DFT results

According to PBEsol, HgPb<sub>3</sub>Te<sub>4</sub> (No. 123) has a DOS near E<sub>F</sub> (about ±0.2 eV) of 0.361 states/eV per atom. According to r2SCAN, NbW<sub>6</sub>Ta (No. 123) has a DOS near E<sub>F</sub> (about ±0.2 eV) of 0.367 states/eV per atom, a modulus of rigidity (Hill average) of 126.2 GPa, a Young's modulus (Voigt–Reuss–Hill average) of 330.1 GPa, a second-order elastic constant C<sub>11</sub> of 449.2 GPa, a second-order elastic constant C<sub>12</sub> of 224.4 GPa and a second-order elastic constant C<sub>13</sub> of 184.6 GPa. According to PBEsol, Ir<sub>2</sub>SrP<sub>2</sub> (No. 139) (+1.5% uniaxial strain along [110]) has a DOS near E<sub>F</sub> (about ±0.2 eV) of 0.386 states/eV per atom, a strain energy E<sub>s</sub> of 3.524 meV/atom and a σ (uniaxial, tension positive) of 3.991 GPa. According to optB88-vdW, InHf<sub>2</sub>Te<sub>4</sub> (No. 10) has a DOS near E<sub>F</sub> (about ±0.2 eV) of 0.411 states/eV per atom. At the r²SCAN+SOC level, Pb<sub>5</sub>Au<sub>2</sub> (No. 166) (at 1 GPa) shows a DOS near E<sub>F</sub> (about ±0.2 eV) of 0.482 states/eV per atom. At the r2SCAN level, Al<sub>2</sub>In (No. 164) (-3% biaxial strain in the (0001) plane, other dimensions held) shows a DOS near E<sub>F</sub> (about ±0.2 eV) of 0.391 states/eV per atom, a Fermi-surface average of v<sub>F</sub> of 13.33 10⁵ m/s, a strain energy E<sub>s</sub> of 19.99 meV/atom and an average in-plane stress (σ<sub>xx</sub> + σ<sub>yy</sub>)/2 (tensile > 0) of -5.899 GPa. At the LDA level, Ge2S3Te (P3m1) shows a DOS near E<sub>F</sub> (about ±0.2 eV) of 0.365 states/eV per atom. At the LDA level, IrAgCuBr<sub>6</sub> (No. 146) shows a DOS near E<sub>F</sub> (about ±0.2 eV) of 1.024 states/eV per atom. According to MN15-L, AlFe<sub>2</sub>Hf (No. 225) has a DOS near E<sub>F</sub> (about ±0.2 eV) of 0.856 states/eV per atom, a Fermi-surface average of v<sub>F</sub> of 2.876 10⁵ m/s, a spin polarisation near the Fermi level of -40.79 % and a largest local magnetic moment (spin contribution) of 2.665 μB. At the rMS-RPBEl level, SrCd3Ga2 (P6/mmm) shows a DOS near E<sub>F</sub> (about ±0.2 eV) of 0.332 states/eV per atom. At the r2SCAN level, PtNb (No. 221) shows a DOS near E<sub>F</sub> (about ±0.2 eV) of 1.455 states/eV per atom, a Fermi-surface average of v<sub>F</sub> of 4.560 10⁵ m/s and a relative energy vs. the Pmma polymorph of 386.4 meV/atom. At the HSE06 level, ReV (No. 221) shows a DOS near E<sub>F</sub> (about ±0.2 eV) of 0.300 states/eV per atom and a Fermi-surface average of v<sub>F</sub> of 4.603 10⁵ m/s.